First-principles data

At the r2SCAN with independent particles and HSE06's gap, at 480 nm level, WHfZnO₆ (Pbcn) (gap: HSE06, wavelength: 480, thickness: 500) shows a refractive index at 480 nm, if that lies below the direct gap of 2.22 and a birefringence at 480 nm, if that lies below the direct gap of 0.118.